First-principles data

Calculations on an O vacancy with one H 3.0 Å away (charge 0; as H on metal; the missing O was bonded to 2 In and 2 Zn; the metals nearest to the vacant site are In at 1.8 Å, Zn at 2.1 Å, Zn at 2.1 Å, Zn at 2.5 Å and Zn at 3.4 Å) in amorphous phase of In-Ga-Zn-O with 2:1:3 cation stoichiometry with LAK on r²SCAN geometries (remark: not checked against measurements; a learned potential made the glass; the structure isn't a minimum in HSE06; this form is never the stable one in HSE06) yield an rms EPR linewidth ΔB_rms (whole pattern, In, Ga and H hyperfine structure) of 305.2 mT, an rms width of the whole ESR spectrum from In, Ga and H hyperfine coupling with the dominant nucleus omitted of 9.7 mT and a normalized participation ratio of the spin density (~160-atom cell) of 0.054.
With LAK on r²SCAN geometries, we obtain for an O vacancy with one H 3.7 Å away (charge 0; as H on metal; the missing O was bonded to 2 In and 1 Ga; the metals nearest to the vacant site are In at 2.0 Å, Zn at 2.2 Å, Zn at 2.6 Å, Zn at 2.7 Å and Ga at 2.9 Å) in amorphous InGaZnO4 quenched at 270 K/ps (remark: not checked against measurements; a learned potential made the glass; it may ionize in a larger cell) an rms EPR linewidth ΔB_rms (whole pattern, In, Ga and H hyperfine structure) of 634.1 mT, an rms width of the whole ESR spectrum from In, Ga and H hyperfine coupling with the dominant nucleus omitted of 12.4 mT and a normalized participation ratio of the spin density (~170-atom cell) of 0.030.
With HSE06 on r²SCAN geometries, we obtain for an O vacancy holding one H (charge 0; as H on metal; the missing O was bonded to 2 Ga and 1 Zn; nearest metals Zn at 1.7 Å, Ga at 1.8 Å, Ga at 2.2 Å, Zn at 3.8 Å and Zn at 3.8 Å) in amorphous GaZnO_x (Ga/Zn = 2/1) (remark: not checked against measurements; a learned potential made the glass; the structure isn't a minimum in HSE06; it may ionize in a larger cell; this form is never the stable one in HSE06) an rms EPR linewidth ΔB_rms (whole pattern, In, Ga and H hyperfine structure) of 135.6 mT, an rms width of the whole ESR spectrum from In, Ga and H hyperfine coupling with the dominant nucleus omitted of 8.1 mT and a normalized participation ratio of the spin density (~170-atom cell) of 0.026.
Calculations on an O vacancy holding one H (charge 0; as H on metal; the missing O was bonded to 3 Ga and 1 Zn; nearest metals Ga at 1.6 Å, Ga at 1.9 Å, Ga at 2.0 Å, Zn at 2.6 Å and Ga at 3.5 Å) in amorphous GaZnO_x (Ga/Zn = 5/1) with r2SCAN (remark: not checked against measurements; a learned potential made the glass; this form is never the stable one in HSE06) yield an rms EPR linewidth ΔB_rms (whole pattern, In, Ga and H hyperfine structure) of 86.2 mT, an rms width of the whole ESR spectrum from In, Ga and H hyperfine coupling with the dominant nucleus omitted of 25.4 mT and a normalized participation ratio of the spin density (~170-atom cell) of 0.039.
With HSE06 on r²SCAN geometries, we obtain for an O vacancy holding one H (charge 0; as H on metal; the missing O was bonded to 3 In and 1 Zn; nearest metals In at 2.0 Å, In at 2.1 Å, In at 2.4 Å, Zn at 2.5 Å and Zn at 3.5 Å) in amorphous phase of In-Ga-Zn-O with 2:1:1 cation stoichiometry (remark: not checked against measurements; a learned potential made the glass; it may ionize in a larger cell; this form is never the stable one in HSE06) an rms EPR linewidth ΔB_rms (whole pattern, In, Ga and H hyperfine structure) of 289.9 mT, an rms width of the whole ESR spectrum from In, Ga and H hyperfine coupling with the dominant nucleus omitted of 131.4 mT and a normalized participation ratio of the spin density (~170-atom cell) of 0.058.
Calculations on an O vacancy holding one H (charge 0; as H on metal; the missing O was bonded to 3 Ga; nearest metals Ga at 1.9 Å, Ga at 2.1 Å, Ga at 2.3 Å, Ga at 3.1 Å and Ga at 3.1 Å) in amorphous Ga2O3 with r2SCAN (remark: not checked against measurements; a learned potential made the glass; this form is never the stable one in HSE06) yield an rms EPR linewidth ΔB_rms (whole pattern, In, Ga and H hyperfine structure) of 149.1 mT, an rms width of the whole ESR spectrum from In, Ga and H hyperfine coupling with the dominant nucleus omitted of 19.4 mT and a normalized participation ratio of the spin density (~180-atom cell) of 0.028.
Calculations on an O vacancy holding one H (charge 0; as H on metal; the missing O was bonded to 2 In and 1 Zn; nearest metals Zn at 2.0 Å, In at 2.1 Å, In at 2.6 Å, Zn at 2.8 Å and Zn at 3.0 Å) in amorphous InZnO_x (In/Zn = 1/5) with HSE06 on r²SCAN geometries (remark: not checked against measurements; a learned potential made the glass; it may ionize in a larger cell; this form is never the stable one in HSE06) yield an rms EPR linewidth ΔB_rms (whole pattern, In, Ga and H hyperfine structure) of 281.1 mT, an rms width of the whole ESR spectrum from In, Ga and H hyperfine coupling with the dominant nucleus omitted of 9.7 mT and a normalized participation ratio of the spin density (~150-atom cell) of 0.054.
With r2SCAN, we obtain for an O vacancy holding one H (charge 0; as H on metal; the missing O was bonded to 2 In and 1 Zn; nearest metals Zn at 1.8 Å, In at 2.2 Å, In at 2.3 Å, Zn at 2.9 Å and Ga at 3.5 Å) in amorphous phase of In-Ga-Zn-O with 2:1:2 cation stoichiometry (remark: not checked against measurements; a learned potential made the glass; it may ionize in a larger cell; this form is never the stable one in HSE06) an rms EPR linewidth ΔB_rms (whole pattern, In, Ga and H hyperfine structure) of 247.9 mT, an rms width of the whole ESR spectrum from In, Ga and H hyperfine coupling with the dominant nucleus omitted of 81.7 mT and a normalized participation ratio of the spin density (~160-atom cell) of 0.052.